First-principles data

Calculations on Zr3SiO8 (I-42m) with r²SCAN yield a density of 5.53 g/cm3, a decomposition energy ΔEd (compound minus competing phases) of 47 meV per atom and an E_coh of 7.22 eV/atom. Calculations on MgHgZn2S4 (I-4) with DD-RSH-CAM with spin-orbit coupling yield a calculated Eg^dir − Eg (DD-RSH-CAM) of 0.00 eV. Calculations on Ga2GeTe (I-42d) with r2SCANh yield a magnetization M of 0.00 μB/atom. Calculations on Sr2Pd2Bi (1 1 2) (Immm) with RPA, on RPBE's structures yield an adsorption energy of OH in the random phase approximation of -1.29 eV, an adsorption energy ΔE_ads of O at the random-phase approximation (RPA) level of -0.14 eV and a ΔE_O* − ΔE_OH* at the RPA level of 1.15 eV. With HSE, we obtain for MnTaO4 (P-1) a magnetization M of 0.00 μB/atom. Calculations on TiTaSe (P4/nmm) with optB86b-vdW yield an E_f of -0.77 eV/atom. With band alignment (HSE06, as a correction to r2SCAN+rVV10), we obtain for the (001) surface of In2Te5 (Cc) an energy difference EC − E(H⁺/H₂) at pH 7 (HSE06, vacuum scale) of 0.29 eV, an E(O₂/H₂O) − EV (HSE06, pH 7) of -0.09 eV and a minimum HSE06 band-edge margin of the lowest-energy surface for straddling the water redox potentials at neutral pH of -0.09 eV. Calculations on Mg2Ga2Se2S3 (P-3m1) with r2SCAN+rVV10 yield an E_f of -1.18 eV/atom.